Task: estimate the HISS result for Hf-site Zn near the a-HfO2/a-In3GaZn2O8 interface (d = 0.9 Å from interface 2 into a-HfO2, local coordination 8 × O) (remark: one site in one model; a metastable level in HSE06; includes a wider rearrangement of the stack; involves a charge at which the stack's own anions bond to each other; the same calculation in HSE06 missed its lab check).
Answer: thermodynamic transition level ε(+1/0) relative to the valence band maximum of amorphous In3GaZn2O8 1.19 eV and thermodynamic transition level ε(0/-1) relative to the valence band maximum of amorphous In3GaZn2O8 2.37 eV